crystal, case, functional, remark, result
RhCl(PF3)2(ads) → Rh(PF3)2(ads) + Cl(ads) on Rh(111) at an Al precoverage of 11.4 nm⁻², 1.57 nm² cell, harmonic transition-state theory on RPBE//rev-vdW-DF2, "the surface itself rearranges; counts from the reactant's rearranged layer; the top may be too high, as its layer is in a higher form than the reactant's; the search may have missed a lower arrangement of the layer; may be too fast, as any rise to the separated fragments isn't counted", log10 of the reactive uptake coefficient per gas-surface collision at T = 300 °C 0.0
reaction HI* → H* + I* on Ru(0001) precovered with 1.3 dmbd per nm², "1.59 nm² cell, dmbd: 2,3-dimethylbutadiene", harmonic transition-state theory on optB88-vdW//rev-vdW-DF2, the same calculation in rev-vdW-DF2 missed its lab check on clean surfaces' barriers; any barrier to entering the layer is left out, "log10 of the reactive sticking probability at 300 °C, assuming no blocking by the layer 0.0"
reaction Ti(N(CH3)2)2Cl2* → Ti(N(CH3)2)Cl2* + N(CH3)2* on Al-terminated γ-TiAl(110) precovered with 5.8 C2H5 per nm², 1.37 nm² cell, harmonic transition-state theory on RPBE//rev-vdW-DF2, "the surface itself rearranges; may include the slab's own magnetism; the layer rearranges into a higher form than its reference, and a lower one may exist; may include a further rebuilding of the surface; only an estimate, as no saddle converged; may be too fast, as any rise to the separated fragments isn't counted", "log10 of the reactive sticking probability at 300 °C, assuming no blocking by the layer -49.5"
(CH3)2NNH2* → N(CH3)2* + NH2* on (CH3)3CN-precovered Mo(110) (2.9 (CH3)3CN/nm²), 1.75 nm² cell, harmonic transition-state theory on rev-vdW-DF2, "this method missed its lab check on clean surfaces' barriers; any barrier to entering the layer is left out; may be too fast, as any rise to the separated fragments isn't counted", "log10 of the reactive sticking probability at 300 °C, assuming no blocking by the layer -3.7"
the reaction SiH3Cl* → SiH3* + Cl* on Si-terminated Mo3Si(110) precovered with 5.9 I per nm², 1.35 nm² cell, harmonic transition-state theory on RPBE//rev-vdW-DF2, -, "log10 of the reactive sticking probability at 300 °C, assuming no blocking by the layer -25.8"
dissociation of adsorbed CH3CH2OH into adsorbed CH3CH2O and H on the Ir(111) surface precovered with 1.9 MeCp ligands per nm², 1.61 nm² cell, harmonic transition-state theory on rev-vdW-DF2, this method missed its lab check on clean surfaces' barriers; any barrier to entering the layer is left out, "log10 of the reactive sticking probability at 300 °C, assuming no blocking by the layer -3.0"
the reaction SiH3Cl* → SiH3* + Cl* on Si-terminated TaSi2(10-12) precovered with 9.2 Cl per nm², 1.53 nm² cell, harmonic transition-state theory on r²SCAN+rVV10//rev-vdW-DF2, "the same calculation in rev-vdW-DF2 missed its lab check on clean surfaces' barriers; the layer has a lower arrangement that the search missed; the barrier may be too high, as the path starts above the reactants' lowest state; the surface itself rearranges; counts from the reactant's rearranged layer; the top may be too high, as its layer is in a higher form than the reactant's; may include a further rebuilding of the surface; the layer is metastable", "log10 of the reactive sticking probability at 300 °C, assuming no blocking by the layer -28.7"
RuCl2(CO)3* dissociation into RuCl(CO)3* and Cl* on Al-terminated RuAl(100) with 13.0 preadsorbed H atoms per nm², 1.07 nm² cell, harmonic transition-state theory on RPBE//rev-vdW-DF2, "the layer rearranges into a higher form than its reference, and a lower one may exist; any barrier to entering the layer is left out; may be too fast, as any rise to the separated fragments isn't counted", "log10 of the reactive sticking probability at 300 °C, assuming no blocking by the layer 0.0"